B3LYP-D4/C-PCM run on the fourth transition state in the aqueous cleavage of the Si-O bond of SiF3-OAl(OH)3⁻ (a cluster model of a silicate of Al) by OH⁻, 3 further explicit waters, etchant at 1 mol/L, associative path; at this point: Si-O forms (remark: continuum solvation is poor at so high a charge) finished: r(Si–O_leaving) = 1.753 Å, imaginary frequency magnitude = 86 1/cm, Si···O distance for the bond being formed = 2.751 Å, attack angle relative to the bond to the leaving group = 83 degrees
B3LYP-D4/C-PCM run on the second transition state in the aqueous cleavage of the Si-O bond of SiF3-OSiH3 (a cluster model of SiO2) by acid hydrolysis with H3O⁺, 4 further explicit waters, etchant at 1 mol/L, associative path; at this point: 2 H transfers finished: r(Si–O_leaving) = 1.821 Å, imaginary frequency magnitude = 92 1/cm
B3LYP-D4/C-PCM run on the second intermediate in the aqueous cleavage of the Si-O bond of Si(OSiH3)(OH)2-OSiH3 (a cluster model of SiO2) by water, 2 further explicit waters, in pure water, associative path; at this point: adduct finished: r(Si–O_leaving) = 1.776 Å
B3LYP-D4/C-PCM run on first transition state in the aqueous cleavage of the Si-O bond of Si(OSiH3)2(OH)-OH (a cluster model of SiO2) by OH⁻, 3 further explicit waters, etchant at 1 mol/L, associative path; at this point: Si-O forms and H transfer finished: r(Si–O_leaving) = 1.650 Å, imaginary frequency magnitude = 196 1/cm, Si···O distance for the bond being formed = 2.362 Å, attack angle relative to the bond to the leaving group = 82 degrees
B3LYP-D4/C-PCM run on fourth transition state in the aqueous cleavage of the Si-O bond of Si(OH)2F-OSi(OH)3 (a cluster model of SiO2) by acid hydrolysis with H3O⁺, 4 further explicit waters, etchant at 1 mol/L, associative path; at this point: Si-O breaks finished: r(Si–O_leaving) = 2.234 Å, imaginary frequency magnitude = 123 1/cm
ωB97X-D3(BJ) run on gas-phase reaction Si(OCH3)3(CH2CH2CH3) + Si(OH)(OSiH3)3 → Si(OH)(OCH3)2(CH2CH2CH3) + Si(OCH3)(OSiH3)3, second reactant: a molecular model of a lone silanol; surface modeled: silica finished: r(Si–O) for the bond formed in the first product = 1.64 Å, Mayer bond order of the new Si-O bond in the first product = 1.27, first product's Hirshfeld charge on silicon = 0.51 e, d(Si–O) of the new bond in the second product = 1.62 Å, Mayer bond index for the Si-O bond formed in the second product = 1.24, Hirshfeld net atomic charge on the silicon atom at the site of reaction in the second product = 0.60 e
B3LYP-D4/C-PCM run on initial intermediate of water attack on the Si-O bond in SiF3-OSiH3, a cluster model for SiO2, in aqueous solution, 2 further explicit waters, in pure water, associative path; at this point: adduct finished: r(Si–O_leaving) = 1.646 Å
B3LYP-D4/C-PCM run on the second transition state in the aqueous cleavage of the Si-O bond of Si(OSiH3)F2-OSiH3 (a cluster model of SiO2) by OH⁻, no further explicit waters, etchant at 1 mol/L, associative path; at this point: Si-O breaks and H transfer finished: r(Si–O_leaving) = 2.570 Å, imaginary frequency magnitude = 155 1/cm
B3LYP-D4/C-PCM run on first intermediate in the aqueous cleavage of the Si-O bond of Si(OSiH3)(OH)2-OH (a cluster model of SiO2) by two HF, 3 further explicit waters, etchant at 1 mol/L, its parts already together, associative path; at this point: adduct finished: r(Si–O_leaving) = 1.693 Å, new-bond length d(Si–F) = 1.702 Å, angle between the newly bound group and the leaving group at the reaction center = 88 degrees
ωB97X-D3(BJ) run on gas-phase protolysis SiH3N(CH3)2 + CH3CH(CH3)OH → SiH2(N(CH3)2)(OCH(CH3)2) + H2 finished: r(Si–O) for the bond formed in the first product = 1.65 Å, Mayer bond order of the new Si-O bond in the first product = 1.14, first product's Hirshfeld charge on silicon = 0.40 e, newly formed H–H bond length in the second product = 0.76 Å, MBO of the newly formed H–H bond in the second product = 1.00
ωB97X-D3(BJ) run on homogeneous gas-phase protolytic reaction between Si(CH3)2(OH)2 and H2O producing Si(CH3)(OH)3 and CH4 finished: r(Si–O) for the bond formed in the first product = 1.65 Å, Mayer bond order of the new Si-O bond in the first product = 1.21, first product's Hirshfeld charge on silicon = 0.52 e, d(H–C) of the new bond in the second product = 1.10 Å, Mayer bond index for the H-C bond formed in the second product = 1.00
B3LYP-D4/C-PCM run on reaction intermediate for Si–O bond cleavage by OH⁻ in the SiO2 cluster model SiF3-OSiH3 in aqueous solution, no further explicit waters, etchant at 1 mol/L, associative path; at this point: adduct finished: r(Si–O_leaving) = 1.664 Å